Simulation summary

Crystal; Case; Theory; Remark; Result
α-cristobalite SiO2(101) with 4.9 single silanols per nm²; "band of the bend of OH bonded to Si (the highest in wavenumber of 4 such; one mode per cell) at the reacting site after the step O-H* + Si(nPr)(OMe)3 → O-Si(nPr)(OMe)2* + MeOH, 1.6 nm² cell"; PBEsol; "not checked against measurements; the product may have lower forms; rough, from few k-points"; IIR per cell (in-plane, x + y) 35 km/mol
β-phase Si₃N₄ (0001) surface with areal densities of 6.0 NH₂/nm² and 6.0 NH/nm²; band of the symmetric N-H stretch of NH2 bonded to Hf (3 modes per cell) at the reacting site before the step N-H* + N-Hf(NH2)3* → (N)2Hf(NH2)2* + NH3 (earlier: HfCl4 binds at N-H and loses Cl as HCl, then NH3 replaces the grafted group's Cl with NH2, releasing HCl (three times)), supercell cross-section 1.5 nm²; PBEsol; not checked against measurements; IR intensity per cell with the field normal to the surface 0.3 km/mol
hydroxylated (1̄11) surface of monoclinic HfO₂ with 2.3 terminal OH/nm² and 2.3 bridging OH/nm²; band of the O-H stretch of OH bonded to Al and Hf (one mode per cell) at the reacting site after the step O-H* + AlMe3 → O-AlMe2* + CH4, supercell cross-section 1.3 nm²; PBEsol; "not checked against measurements; the product may have lower forms"; IR intensity per cell with the field normal to the surface 0.5 km/mol
adsorbate-free Mo(110); band of the symmetric Mo-C stretch of CH3 bonded to three Mo (one mode per cell) at the reacting site after the step InMe3 → InMe2* + Me*, supercell cross-section 1.1 nm²; r2SCAN+rVV10; "not checked against measurements; the product may have lower forms"; IR intensity per cell with the field normal to the surface 0.0 km/mol
(001) face of silicon (2×1 structure, rest of the surface covered with H); band of the symmetric Ge-H stretch of GeH3 bonded to Ge (one mode per cell) at the reacting site after the step Ge2H6(g) → Ge2H5* + H* (at the two atoms of one dimer (bare Ge and bare Ge)), supercell cross-section 2.4 nm²; PBEsol; "not checked against measurements; the product may have lower forms; rough, from few k-points"; IIR per cell (in-plane, x + y) 110 km/mol
amorphous Al2O3 with 7.2 OH per nm²; "band of the bend of OH bonded to two Al (the 2nd highest in wavenumber of 3 such; one mode per cell) at the reacting site before the step O-H* + HfCl4 → O-HfCl3* + HCl, 1.1 nm² cell"; PBEsol; "not checked against measurements; one small patch, and a learned potential made the glass; other bonds also changed, which the equation doesn't show; rough, from few k-points"; IIR per cell (in-plane, x + y) 79 km/mol
adsorbate-free amorphous InGaZnO₄; band of the antisymmetric C-H stretch of CH3 bonded to Al (4 modes per cell) at the reacting site before the step AlMe2* → AlMe* + Me* (earlier: AlMe3 monomer dissociates at its bond to Me), supercell cross-section 1.2 nm²; rev-vdW-DF2; "not checked against measurements; one small patch, and a learned potential made the glass"; IR intensity per cell with the field normal to the surface 12 km/mol